| Formula | Space group | Theory | Absorptive part of the interband relative permittivity at 3 eV | Absorptive part of the interband relative permittivity at 5 eV |
|---|---|---|---|---|
| tetragonal CaCoRuP<sub>2</sub> | I-4m2 | r2SCAN | 8.1 | 7.6 |